- AlSn3V12 (Pmmm): r2SCAN+rVV10 (remark: doubtful) density of states within about 0.4 eV of the Fermi energy 1.150 states/eV per atom
- AlBi2O6Sc (P4/mmm): MACE-MPA-0 (machine-learned potential) volume per atom 12.3 A^3/atom
- Cs2PdI6 (I4/mmm): GGA-PBE (remark: doubtful) relative permittivity εr (electronic contribution, averaged over directions) 6.801, directionally averaged long-wavelength refractive index 2.608
- PtCoPd (Imm2): GGA-PBEsol magnetic moment 0.88 Bohr magnetons per atom
- Al4W (Cm), ε_[001] = -0.5%, uniaxial: GGA-PBEsol volume per atom 15.8 A^3/atom
- GeSe, sheet: HSE06@PBE calculated VBM–CBM gap 1.26 eV
- CoFe2Pt (Cmcm): PET-OMat-S (machine-learned potential) volume per atom 12.8 A^3/atom
- HfZr3O8 (I-42m), +2.25% biaxial strain in the (001) plane: PET-MAD-S 1.6 (machine-learned potential) volume per atom 11.7 A^3/atom